- orthorhombic CaB4S7 in Pmn21: r2SCAN meta-GGA dE_g/dP -71.9 meV/GPa, computed volume deformation potential of the band gap aV 4.26 eV, computed dE_g^dir/d ln V 2.83 eV, bulk modulus 59.3 GPa
- monoclinic Pb2CoWO6 in C2/m: r2SCAN+U dE_g/dP -23.1 meV/GPa, computed volume deformation potential of the band gap aV 3.44 eV, computed dE_g^dir/d ln V 3.35 eV, logarithmic volume derivative of the magnetic moment 0.00, bulk modulus 149 GPa
- triclinic K2H7P3O9 in P-1: r2SCAN meta-GGA dE_g/dP 142 meV/GPa, computed volume deformation potential of the band gap aV -2.44 eV, computed dE_g^dir/d ln V -2.37 eV, bulk modulus 17.1 GPa
- triclinic C18H32Cl2CoN12O4 in P-1: r2SCAN+rVV10 dE_g/dP -12.7 meV/GPa, computed volume deformation potential of the band gap aV 0.16 eV, computed dE_g^dir/d ln V 0.16 eV, bulk modulus 12.8 GPa
- KF in Pm-3m: r2SCAN meta-GGA dE_g/dP 191 meV/GPa, computed volume deformation potential of the band gap aV -8.15 eV, computed dE_g^dir/d ln V -7.88 eV, bulk modulus 42.6 GPa; vs measured: bulk modulus 37 GPa (B2, isothermal, high-pressure phase, extrapolated to zero pressure, static compression)
- monoclinic Ge2P2S6 in P21/c: r2SCAN meta-GGA dE_g/dP -189 meV/GPa, computed volume deformation potential of the band gap aV 3.24 eV, computed dE_g^dir/d ln V 3.24 eV, bulk modulus 17.2 GPa
- Na6MgBr8 in Fm-3m: r2SCAN+rVV10 dE_g/dP 120 meV/GPa, computed volume deformation potential of the band gap aV -2.53 eV, computed dE_g^dir/d ln V -2.53 eV, bulk modulus 21.2 GPa
- trigonal La3PdGa5O14 in P321: r2SCAN meta-GGA dE_g/dP 9.0 meV/GPa, computed volume deformation potential of the band gap aV -1.27 eV, computed dE_g^dir/d ln V -2.11 eV, bulk modulus 142 GPa